Computed values

## Cd2Ge (Fm-3m)
r2SCAN results
remark: without LO-TO splitting
top zone-centre optical mode: 120 cm^-1